Simulation summary

A recoiling Se atom in WSe2 (2H polytype, bonded to 3 W, 150-atom cell at 0 K, at r2SCAN+rVV10's lattice, kicked along [-0.11 -0.89 1 -0.55], 104° from pointing at a bonded neighbour, on a line that passes 1.2 Å from the Se atom 4.9 Å ahead) was studied in r²SCAN molecular dynamics, where its largest single-atom E_kin excluding the struck atom, following a recoil of 6.91 eV equals 2.0 eV, its largest single-atom E_kin excluding the struck atom, following a recoil of 8.29 eV equals 2.8 eV, its largest single-atom E_kin excluding the struck atom, following a recoil of 9.95 eV equals 2.7 eV and its largest single-atom E_kin excluding the struck atom, following a recoil of 10.9 eV equals 2.5 eV.
A recoiling Mo atom in MoS2 (2H polytype, bonded to 6 S, 150-atom cell at 0 K, at r2SCAN+rVV10's lattice, kicked about 3° off [-1010], 38° from pointing at a bonded neighbour, on a line that passes 1.5 Å from the S atom 1.9 Å ahead) was studied in r²SCAN molecular dynamics, where its largest single-atom E_kin excluding the struck atom, following a recoil of 35.7 eV equals 7.0 eV, its largest single-atom E_kin excluding the struck atom, following a recoil of 39.1 eV equals 7.6 eV, its largest single-atom E_kin excluding the struck atom, following a recoil of 42.8 eV equals 8.2 eV, its largest single-atom E_kin excluding the struck atom, following a recoil of 46.9 eV equals 8.9 eV and its largest single-atom E_kin excluding the struck atom, following a recoil of 51.4 eV equals 9.5 eV.